Calculated properties

[r2SCAN+rVV10] trigonal Sc₃Pt₂ (P3̄m1): formation energy from the elements = -1.1 eV/atom
[Boltzmann equation in r2SCAN+rVV10] tetragonal HfTe₄ (P4/mcc) (remark: without scattering by electrons; metallic, and in good metals electrons carry most of the heat; the lattice part leaves out scattering by electrons, so may be too high): Wiedemann–Franz estimate of the electron thermal conductivity in r2SCAN at 300 K = 9.30 W m⁻¹ K⁻¹, lattice thermal conductivity anisotropy ratio κ_max/κ_min at 300 K (BTE, r2SCAN) = 1.64, lowest principal lattice thermal conductivity at 300 K from the phonon Boltzmann equation with r2SCAN force constants = 2.89 W m⁻¹ K⁻¹, direction-averaged lattice contribution to the thermal conductivity at 300 K from Boltzmann transport theory at the r2SCAN level = 3.50 W m⁻¹ K⁻¹
[r2SCAN+rVV10] orthorhombic AgMgGaTe₃ (C222₁): shear modulus = 15 GPa, Young's modulus E = 41 GPa
[a learned potential, harmonic, on a structure that the potential relaxed and DFT didn't] orthorhombic La₃InTe₆ (P2₁2₁2): frequency of the softest zone-centre optic mode with a machine-learning interatomic potential (negative when imaginary) = 29 cm⁻¹, highest Γ-point phonon frequency without LO-TO splitting (machine-learning potential) = 207 cm⁻¹, minimum phonon frequency over cell-doubling q-points with a machine-learned interatomic potential (negative values denote imaginary frequencies) = 16 cm⁻¹, most negative phonon frequency (MLIP, 0 if no imaginary modes) = 0 cm⁻¹, highest phonon frequency from a machine-learned interatomic potential = 207 cm⁻¹, first moment of the normalised phonon DOS from a machine-learned potential = 103 cm⁻¹